{"compound": "Ca3In2As4", "space_group": "Pnnm", "system": "(010) surface, ending in Ca over As, from the bulk band edges", "method": "r²SCAN+rVV10", "electron affinity χ [eV]": 2.52}
{"compound": "AgCu2PS4", "space_group": "I-42m", "system": "(112) surface, ending in S over AgCu2P, from the bulk band edges", "method": "r2SCAN", "electron affinity χ [eV]": 4.20}
{"compound": "ordered SiTe0.5Se1.5", "space_group": "No. 8", "system": "(40-1) face, Se-terminated, with Se beneath, from the bulk band edges", "method": "r²SCAN+rVV10", "electron affinity χ [eV]": 4.32}
{"compound": "inverse trirutile Cr2WO6", "space_group": "No. 136", "system": "(001) face, CrO2-terminated, with WO2 beneath, from the bulk band edges", "method": "r²SCAN+U", "electron affinity χ [eV]": 2.86}
{"compound": "RbGdTe4", "space_group": "No. 125", "system": "(001) face, terminated by a half-occupied layer of Rb, with 2 Te beneath, from the bulk band edges", "method": "HSE06", "remark": "The ionisation energy lies outside the usual range, so it may be wrong", "electron affinity χ [eV]": 0.80}
{"compound": "Ba3TeS2", "space_group": "P-3m1", "system": "(10-11) surface, ending in half a plane of Te over Ba, from the bulk band edges", "method": "r²SCAN+rVV10", "electron affinity χ [eV]": 2.75}
{"compound": "Ba7In2Se6F8", "space_group": "No. 12", "system": "(001) face, terminated by a half-occupied layer of BaF2, with Ba beneath, from the bulk band edges", "method": "r2SCAN", "electron affinity χ [eV]": 2.62}
{"compound": "Ca2LaRuO6", "space_group": "Pc", "system": "(10-1) surface, ending in O over O, O and Ca, from the bulk band edges", "method": "r2SCAN", "electron affinity χ [eV]": 3.69}
{"compound": "ZnSiAsP", "space_group": "No. 24", "system": "(011) face, terminated by a half-occupied layer of As, with Zn beneath, from the bulk band edges", "method": "HSE06", "electron affinity χ [eV]": 3.29}
{"compound": "Ag2PdF4", "space_group": "No. 139", "system": "(301) face, AgF2-terminated, with Pd beneath, from the bulk band edges", "method": "r2SCAN", "electron affinity χ [eV]": 4.34}
{"compound": "C8H16FeN4Na2O4S2", "space_group": "No. 14", "system": "(100) face, terminated by a half-occupied layer of Na, with 2 H beneath, from the bulk band edges", "method": "r²SCAN+rVV10", "electron affinity χ [eV]": 2.00}
{"compound": "NaBeAs", "space_group": "P63/mmc", "system": "(10-10) surface, ending in half a plane of Na over BeAs, from the bulk band edges", "method": "HSE06", "electron affinity χ [eV]": 1.01}